DFT results

Within r2SCAN on r2SCAN+rVV10 geometries, intact adsorbed SiH(NMe2)3 on clean surface of InGaZnO4 in the amorphous phase (surface coverage 0.86 nm⁻²) (remark: one small patch, and a learned potential made the glass; at best metastable, as a reacted form is lower; a bond of the surface opens) is found to have a shift of the vacuum level by the adsorbate (relative to the adsorbate-free surface) of -1.22 eV.